DFT results

According to r2SCAN meta-GGA, PbGe<sub>3</sub>Te<sub>4</sub> in R-3m has a calculated minimum direct energy gap of 0.516 eV.